Simulation summary

According to r²SCAN with HSE06 band edges, hydrogen at an interstitial site (H(i)) in chalcopyrite ZnGeAs2 (space group I-42d) (growth conditions giving the lowest defect formation energy) has an energy of formation for net charge +1 with the electron chemical potential at the VBM of 1.26 eV and an energy of formation for net charge -1 with the electron chemical potential at the VBM of 2.75 eV.
At the PBE0 level, hydrogen at an interstitial site paired with a nitrogen-for-oxygen substitution (H(i)–N(O)) in α-quartz SiO2 (space group P3221) shows a charge-state transition level (+1/0) referenced to the VBM of 1.59 eV.
At the HSE06 level, the trigonal SrMnSeO6 (0001) surface (space group P312) (terminated by half a plane of Sr, with 3 O beneath, from the bulk band edges) shows an ionization potential of 4.73 eV.
At the r²SCAN level, the tetragonal TaRuPd2 (001) surface (space group P4/mmm) (terminated by half a plane of Pd, with TaRu beneath) shows a vertical relaxation of surface palladium (negative towards the centre of the slab) of -0.24 Å.
According to r²SCAN with HSE06 band edges, a cobalt-for-gallium substitution (CoGa) in monoclinic GaAl2P3 (space group Cc) (remark: further charges may be stable) has a number of unpaired spins in charge state +1 of 1 and a number of unpaired spins in charge state -1 of 3.
At the r²SCAN level, La on Zr's site next to Sc on Zr's site in monoclinic ZrO2 (space group P21/c) (remark: the host may rearrange around La_Zr–Sc_Zr(+1); a lower state of La_Zr–Sc_Zr(+1) may be missing; the host may rearrange around La_Zr(+1)) shows a binding energy of the complex for La(Zr) (q = +1) + Sc(Zr) (q = 0) ⇌ (La(Zr)-Sc(Zr)) (q = +1) (> 0 is attractive) of 1.17 eV.
At the r²SCAN level, the hexagonal Zr4GaC3 (10-12) surface (space group P63/mmc) (terminated by half a plane of Zr, with C, Ga, half a plane of Zr, ZrC, half a plane of Zr, Zr, 2 C, C, Ga, Zr, half a plane of Zr and ZrC beneath) shows a vertical relaxation of surface zirconium (negative towards the centre of the slab) of -0.27 Å.
At the HSE06 level, Mg on Ga's site next to S on O's site in β-Ga2O3 (space group C2/m) shows a metastable charge-state transition level (+1/0) referenced to the VBM of 2.38 eV, a metastable charge-state transition level (+1/0) under the CBM of 1.81 eV, a metastable charge-state transition level (0/-1) referenced to the VBM of 1.70 eV and a metastable charge-state transition level (0/-1) under the CBM of 2.49 eV.
According to r²SCAN, the (110) surface of CrB-type YGe (space group Cmcm) (ending in Y over Ge) has an isotropic surface stress f (tensile positive) of 1.0 N/m.
At the r²SCAN level, the (110) surface of CaIn5O8 (space group F-43m) (ending in half a plane of O over half a plane of In, half a plane of O and CaIn3O4) shows a surface energy γ of 1.08 J/m^2.
At the r²SCAN level, the tetragonal VAuAl (100) surface (space group P4/nmm) (terminated by half a plane of VAuAl, with VAuAl beneath) shows a surface energy γ of 1.72 J/m^2.
At the r²SCAN with HSE06 band edges level, an oxygen self-interstitial (O(i)) in monoclinic Ca4Ta2O9 (space group P21/c) (growth conditions giving the lowest defect formation energy) (remark: further charges may be stable) shows an energy of formation for net charge +2 with the electron chemical potential at the VBM of 0.38 eV, an energy of formation for net charge +1 with the electron chemical potential at the VBM of 1.36 eV, an energy of formation for net charge 0 with the electron chemical potential at the VBM of 2.26 eV, an energy of formation for net charge -1 with the electron chemical potential at the VBM of 5.23 eV and an energy of formation for net charge -2 with the electron chemical potential at the VBM of 8.07 eV.